Computed values

formula	case	theory	remark	bond distance of the new C–Zn bond in the final state [Å]
fluorinated wurtzite ZnO(10$\bar{1}$0) with 11.9 F/nm²	ligand transfer F* + AlCl(CH3)2 → CH3* + AlFCl(CH3), which hands CH3 to a top Zn atom (originally bonded to 4 F and 1 O; already with 1 CH3 in place of as many F; already 4.5 Å from its original site), 1.34 nm² slab cell	r²SCAN+rVV10	the surface is metastable, as it has a lower form	2.18
ZnF$_{2}$ (110)	ligand transfer F* + AlCl(CH3)2 → CH3* + AlFCl(CH3), which hands CH3 to a top Zn atom (originally bonded to 5 F), 1.65 nm² slab cell	r²SCAN+rVV10	-	1.94